Calculated properties

LiCuZnCrO4 [P2/m] by r2SCAN+U (remark: with a gain too small to trust) => spin-spiral twist rate q 164 ° per nm, spin-spiral period length 2π/q 22 angstrom, deviation from collinearity of the nearest mutually rotated spins in the spin spiral 48 °
Hg2Ru2O7 [Fd-3m] by HSE06+D3 => theoretical electronic band gap 1.07 eV
ZrSnF8 [P42/m] by r²SCAN => net magnetic moment μ 0.00 μ_B/atom
MnRu3 [P63/mmc] by r²SCAN => net magnetic moment μ 0.29 μ_B/atom